Calculated properties

Compound	Space group	Theory	Formation enthalpy [eV per atom]
rhombohedral Ga4PdCo2Ir	R-3m, no. 166	MACE-MPA-0 (machine-learned potential)	-0.36